Al$_2$EuSi$_2$ in P-3m1, #164
functional: DFT-r2SCAN
mean interband ε2 from 800 to 2500 nm: 10

Bi$_2$Pd$_4$Ba$_3$Sb$_2$ in P-3m1, #164
functional: r2SCAN+rVV10
mean interband ε2 from 800 to 2500 nm: 17

AlInAg$_2$Pd$_2$Zr$_2$ in P-4m2, #115
functional: DFT-r2SCAN
mean interband ε2 from 800 to 2500 nm: 27

PtNi$_5$ in P4/mmm, #123
functional: DFT-r2SCAN
mean interband ε2 from 800 to 2500 nm: 37

Ni$_4$Ca$_3$Si$_4$N$_3$ in I4/mmm, #139
functional: DFT-r2SCAN
mean interband ε2 from 800 to 2500 nm: 24

Zn$_2$Au$_5$Pd$_4$ in P2/m, #10
functional: DFT-r2SCAN
mean interband ε2 from 800 to 2500 nm: 23

In$_2$IrRhLa$_6$ in R-3, #148
functional: DFT-r2SCAN
mean interband ε2 from 800 to 2500 nm: 34

CuPd$_3$Mg$_2$ in P4/mmm, #123
functional: DFT-r2SCAN
mean interband ε2 from 800 to 2500 nm: 35

CuPdLa in C2/m, #12
functional: DFT-r2SCAN
mean interband ε2 from 800 to 2500 nm: 35

NiY$_4$B$_{14}$ in P4/mnc, #128
functional: DFT-r2SCAN
mean interband ε2 from 800 to 2500 nm: 30

InAuHf in I4/mmm, #139
functional: DFT-r2SCAN
mean interband ε2 from 800 to 2500 nm: 15

CaCuGe3 in C2/m
functional: DFT-r2SCAN
mean interband ε2 from 800 to 2500 nm: 33

AgIr$_3$Ba$_4$ in Pm, #6
functional: DFT-r2SCAN
mean interband ε2 from 800 to 2500 nm: 23

Co$_2$Ta$_2$Mg in P4/mbm, #127
functional: DFT-r2SCAN
mean interband ε2 from 800 to 2500 nm: 35

Sn$_2$GaPd$_9$ in P4/mmm, #123
functional: DFT-r2SCAN
mean interband ε2 from 800 to 2500 nm: 35

Lu$_7$Te in Cmcm, #63
functional: DFT-r2SCAN
mean interband ε2 from 800 to 2500 nm: 25